Computed values

compound  symmetry  case  theory  remark  result
reaction Ru(acac)(CO)2* → Ru(acac)(CO)* + CO* on Ru(10-11)  -  acac: acetylacetonate  harmonic transition-state theory on optB88-vdW//rev-vdW-DF2  the same calculation in rev-vdW-DF2 missed its lab check on barriers; only an estimate, as no saddle converged  log10 of the forward rate coefficient in s⁻¹ at 200 °C 12.1; log10 of the forward rate coefficient in s⁻¹ at 300 °C 12.3; log10 of the forward rate coefficient in s⁻¹ at 400 °C 12.3; log10(k_rev/s⁻¹) at 300 °C, per site at unit coverages 10.1
alpha-BeO  -  S_O, neutral charge state  r2SCAN  -  S self-force constant along the softest principal axis 26.3 eV/Å²; on-site force constant of S along the intermediate principal axis 26.3 eV/Å²; largest eigenvalue of the on-site force-constant matrix of S 26.4 eV/Å²
second intermediate in the aqueous oxidation of the Si-Si bond of Si(SiH3)2F-SiH3 (a cluster model of silicon) by HO2⁻  -  3 further explicit waters, etchant at 1 mol/L, multistep oxidation; at this point: with the bond whole  ωB97M-V/SMD//B3LYP-D4  -  Wiberg bond index of the Si–Si bond to the leaving group 0.89; IAO charge on the central Si atom 0.50 e; charge of the departing Si atom in the intrinsic atomic orbital basis 0.53 e
baddeleyite-type HfO2  -  Ca_Hf, M_tot = 0 μ_B at q = 0, M_tot = 1 μ_B at q = -1, metastable state at q = -1  HISS  one charge is never the lowest (negative U); the carrier changes its orbital on the way; one vibration describes it poorly; the host also self-traps holes; such barriers missed their lab check, and real ones can be far lower  classical hole capture barrier at charge -1 from the configuration coordinate diagram 0.81 eV
BBB(a) → B2(a) + B(a) on the Si-terminated (10-12) face of NbSi2  -  -  harmonic transition-state theory on rev-vdW-DF2  this method missed its lab check on barriers; the surface itself rearranges; the saddle has no imaginary mode on a rigid slab  log10 of the forward rate coefficient in s⁻¹ at 200 °C 8.7; log10 of the forward rate coefficient in s⁻¹ at 300 °C 9.4; log10 of the forward rate coefficient in s⁻¹ at 400 °C 9.9
fully strained Si0.5Ge0.5(001)-(2×1) on the Si lattice, H-covered, in-plane strain −2.0%  -  reaction Si2H6(g) + H* → SiH3* + SiH4(g) (exchange with a surface group; the molecule's Si atom gives one of its own H atoms to the leaving group, and takes the surface's) at a surface Si atom, 2.36 nm² slab cell  transition-state theory on rev-vdW-DF2//r²SCAN+rVV10  not checked against measurements; one random arrangement of the alloy  base-10 logarithm of the per-site rate (s⁻¹, per free site) of barrier crossing from the gas at 1 Torr and 400 °C -8.4; base-10 logarithm of the per-site rate (s⁻¹, per free site) of barrier crossing from the gas at 1 Torr and 600 °C -5.9; base-10 logarithm of the per-site rate (s⁻¹, per free site) of barrier crossing from the gas at 1 Torr and 800 °C -4.2; base-10 logarithm of the per-site rate (s⁻¹, per free site) of barrier crossing from the gas at 1 Torr and 1000 °C -3.0; log10 k_ads→TS (k in s⁻¹) at 400 °C -0.1; log10 k_ads→TS (k in s⁻¹) at 600 °C 2.8
N on O's site in amorphous In2O3  -  at an O site originally bonded to In at 2.09 Å, In at 2.10 Å, In at 2.17 Å  DD-PBE0  a learned potential made the glass; not checked against measurements, and a related check on crystals missed; a single hole may be bound too weakly; one site in one model  (+/0) donor level below the conduction band 1.31 eV; (0/−) acceptor level below the conduction band -0.07 eV; (+/0) donor level above the valence band 1.22 eV; (0/−) acceptor level above the valence band 2.60 eV
the gas-phase ion-pair formation e⁻ + LaI3 → LaI2⁺ + I⁻ + e⁻  -  -  PBE0-D3(BJ)//ωB97X-D3(BJ)  not checked against measurements  thermochemical threshold at 0 K 6.81 eV
SiO2(101) (α-cristobalite, single SiOH: 4.9 nm⁻²)  -  C atom (in CH3; bonded to 3 H, and to Si of the surface) of reacted GaMe (split into GaHO (with OH from the slab, with no bond to the surface) and CH3 (on Si)), adsorbed at an areal density of 0.61/nm²  r²SCAN ΔSCF on r²SCAN+rVV10 geometries  its lab check passed, but had no case like this; other products may be lower  C 1s binding energy (referenced to the vacuum level of the adsorbate-free surface, calibrated to one measured line) 289.76 eV
SnNb2C MAX phase  P63/mmc, hexagonal  -  RPBE  not checked against measurements  a-axis ρ₀λ figure of merit in the constant-mean-free-path approximation 9.59 ×10⁻¹⁶ Ω m²; resistivity–mean free path product for transport along c, constant-λ approximation 18.1 ×10⁻¹⁶ Ω m²; directionally averaged resistivity–mean free path product, constant-λ approximation 11.4 ×10⁻¹⁶ Ω m²
ZnInGaO4  R3m  Nb on Zn's site, ordered model, charge +3, no free-carrier scattering, 1e20 defects/cm³  HSE06 (partly with r²SCAN force constants) + T-matrix and Boltzmann transport  the same calculation in r2SCAN missed its lab check on dopants that give free carriers; the real, disordered material conducts heat much less well  mean phonon-defect scattering rate at 0.5 THz (mass perturbation only) 0.00086 ns⁻¹; mean phonon-defect scattering rate at 1 THz (mass perturbation only) 0.015 ns⁻¹; mean phonon-defect scattering rate at 1.5 THz (mass perturbation only) 0.093 ns⁻¹; mean phonon-defect scattering rate at 2 THz (mass perturbation only) 0.44 ns⁻¹; mean phonon-defect scattering rate at 3 THz (mass perturbation only) 6.2 ns⁻¹; mean phonon-defect scattering rate at 4 THz (mass perturbation only) 18 ns⁻¹
gaseous CrOF4  -  name: tetrafluorooxochromium  ωB97M-V//ωB97X-D3(BJ)  not checked against measurements  E(neutral) − E(anion) with both at the neutral equilibrium geometry 5.38 eV; adiabatic electron affinity 5.75 eV; vertical electron detachment energy of the anion 6.12 eV
a (110) superlattice of rock-salt SrO and BaO  -  3 and 1 cation planes in turn, stress-free, space group Pmmm, pseudocubic axes a ≤ b  PBEsol on r²SCAN+rVV10 geometries  this method missed its lab check  ion-clamped dielectric constant in the a direction 3.98; b-axis optical permittivity 3.98; clamped-ion dielectric constant in the c direction 4.00
the aqueous reaction H2O2 + H16GeSi9 (SMILES [SiH2]1[SiH]2[SiH2][SiH]3[SiH2][SiH]1[SiH2][SiH]([SiH2]2)[GeH2]3) → H2O + H16GeOSi9 (SMILES [O]1[GeH2][SiH]2[SiH2][SiH]3[SiH2][SiH]1[SiH2][SiH]([SiH2]3)[SiH2]2)  -  undissociated molecules at 1 mol/L in pure water, no explicit solvent  LC-ωPBE-D3(BJ)/SMD//B3LYP-D4  checked against only a few measurements  free-energy change ΔG from reactants to products at 25 °C -384.3 kJ mol⁻¹
In-Zn-O in the amorphous phase (In:Zn at. ratio 1:5)  -  O atom (neighbours Zn at 1.93 Å (which has 4 O), Zn at 1.93 Å (4 O), In at 2.01 Å (4 O); 2.78 Å from the defect) at an O vacancy holding one H (charge +1; as H on metal; the missing O was bonded to 3 In; nearest metals In at 2.1 Å, In at 2.2 Å, In at 2.9 Å, In at 3.5 Å and Zn at 3.6 Å)  HSE06 on r²SCAN geometries  such values missed their lab check; a learned potential made the glass  ¹⁷O quadrupole coupling constant (C_Q) 5.28 MHz; quadrupolar asymmetry 0.35
the gas-phase ion-pair formation e⁻ + AlMe3(NCMe) → AlMe3⁻ + MeCN⁺ + e⁻  -  NCMe: acetonitrile  r²SCAN-D4//ωB97X-D3(BJ)  not checked against measurements  thermochemical threshold at 0 K 12.39 eV